At the HSE06 level, Hg₂S₆SeZn₅ (Imm2) shows a calculated band gap of 1.42 eV.
At the PBEsol level, CSiSn (Imm2) ((001) biaxial strain, ε = -1.2%) shows a lowest optical phonon at the zone centre (negative if imaginary) of 84.14 cm⁻¹.
According to PBEsol, AgMgSn₂Sr (I-4m2) (under uniaxial strain of -3% in the [001] direction) (remark: doubtful) has an energy relative to the unstrained cell of 6.020 meV/atom.
At the r2SCAN level, ordered Mg₀.₅Zn₀.₅Te (P-4m2) ((001) biaxial strain, ε = -1.5%) (remark: without LO-TO splitting) shows a highest zone-center phonon of 309 cm⁻¹.
At the PBEsol level, ClLuO₄Sb₂ (P4/mmm) shows an electron effective mass of 0.25 electron masses.
At the PBEsol level, Tl2HSBr (P21/m) (+1% uniaxial strain along [100]) shows a static dielectric constant of 30.7.
At the r2SCAN level, ScRhZn2Cd2 (Imm2) shows a volume of 16.8 Å³ per atom.
At the PBEsol level, CsF₄TlZn (I4mm) (+3% [001] uniaxial strain, lateral dimensions fixed) shows a lowest optical phonon at the zone centre (negative if imaginary) of 29.12 cm⁻¹, a mean electronic relative permittivity of 2.901, a long-wavelength refractive index (mean over directions) of 1.703 and a birefringence (extraordinary less ordinary index) of -0.056.
At the r2SCAN level, AgBrCl₃Ga (P1) (under uniaxial strain of +1% in the [100] direction) (remark: without LO-TO splitting) shows a highest zone-center phonon of 360 cm⁻¹.
At the SevenNet-l3i5 (machine-learned potential) level, Li2CaOS (P4/mmm) shows a formation energy of -1.90 eV per atom.
At the PBEsol level, NaBa2SbO (P4/mmm) shows a shear modulus (Hill average) of 29.48 GPa, a Young's modulus (Hill average) of 72.07 GPa, an elastic constant C11 of 87.10 GPa, an elastic constant C12 of 24.87 GPa, an elastic constant C13 of 24.50 GPa and an elastic constant C33 of 69.47 GPa.
At the LDA level, F₄O₂OsRb₂ (C2/m) shows a volume of 14.8 Å³ per atom.
At the PET-OMAD-S+D3(BJ) (machine-learned potential) level, 1T-HfSe2 (P-3m1) (-0.8% uniaxial strain along [11-20]) (remark: without LO-TO splitting) shows a highest zone-center phonon of 225 cm⁻¹.
At the CHGNet 0.3.0 (machine-learned potential) level, CdIr₂Sn₂ (P-3m1) ((0001) biaxial strain, ε = +2%) shows a lowest optical phonon at the zone centre (negative if imaginary) of -47.28 cm⁻¹.
At the r2SCAN+D3(BJ) level, KB2SbO6 (R-3) (remark: doubtful: it includes the strain energy of another functional's geometry) shows a formation energy of -2.24 eV per atom.
According to SG4, Zr6CuSn (Pm-3) has a formation energy of -0.24 eV per atom.